Calculated properties

La2TaNbO8 (C2), -1.6% biaxial strain in the (100) plane | SCAN (remark: doubtful) | direction-averaged hole mass m<sub>h</sub> (harmonic mean): 2.161 m₀